Compound, Space group, System, Method, Remark, Result, experiment
In2ScGaAl4O12, P1, -, optB88-vdW, doubtful: it includes the strain energy of another functional's geometry, formation energy from the elements -2.7 eV atom⁻¹, -
NaGaSi2O6, C2/c, -, r²SCAN+rVV10, doubtful: it includes the strain energy of another functional's geometry, formation energy from the elements -2.8 eV atom⁻¹, -
GaAlN2, P3m1, "(11-20) surface, 7.9 Å film", DFT-PBE, doubtful: it includes the strain energy of another functional's geometry, specific surface energy 2.0 J/m2, -
MgZnO2, P3m1, "N at the O position (next to 3 Mg and 1 Zn), substitution level 1/18", DFT-PBE, -, total spin moment m_s of the cell 1 μ_B; maximum local spin moment 0.459 μ_B, -
B1 CaO(1 1 0) slab, -, 10.2 Å slab, PBE0@PBE, -, E_vac − E_VBM 5.3 eV, -
breithauptite (NiSb), P63/mmc, "(11-20) surface, 5.9 Å film", DFT-PBEsol, -, vacuum work function 4.6 eV, -
monoclinic ZrO2(0 1 0) slab, P21/c, 10.4 Å slab, DFT-PBEsol, -, E_vac − E_VBM 3.6 eV, -
MgZnS2(11-20) slab, R3m, 5.8 Å slab, DFT-PBEsol, -, specific surface energy 0.6 J/m2, -
NbSiC2, R3m, "Al at the Si position, with 25% aluminum", DFT-r2SCAN, -, N(E) within ~0.4 eV of E_F 0.342 states/eV per atom, -
Sn2Ge2S3Te, Pm, "2D sheet, number of layers: 1", HSE06@PBE, doubtful, E_vac − E_VBM 4.7 eV, -
NaCuO2, C2/m, "(010) surface, 8.3 Å film", DFT-PBEsol, doubtful: it includes the strain energy of another functional's geometry, specific surface energy 1.7 J/m2, -
beta-Sn3N4, P63/m, -, DFT-PBEsol, -, G_Hill 30.35 GPa; Hill Young's modulus E_H 83.75 GPa; C11 142.6 GPa; C12 110.6 GPa; C13 72.84 GPa, "Sn3N4 (γ, spinel, Fd-3m): shear modulus 64 GPa (nanoindentation)"
Si5C3Ge2, Cm, "neutral vacancy on the C sublattice (site 3 of 3), supercell of 30 atoms", DFT-PBE, -, N(E) within ~0.4 eV of E_F 0.222 states/eV per atom, -
HfWO4(0 0 1) slab, P21/c, 7.7 Å slab, DFT (LDA), -, conduction band minimum below the vacuum level 4.2 eV, -
MgCdSn2O6, R3, "neutral vacancy on the Sn sublattice (site 2 of 2), supercell of 40 atoms", DFT-r2SCAN, -, total spin moment m_s of the cell 4 μ_B; maximum local spin moment 0.547 μ_B, -
HfNbCN, R3m, "O at the N position, with 14.3% oxygen", DFT (LDA), -, N(E) within ~0.4 eV of E_F 0.318 states/eV per atom, -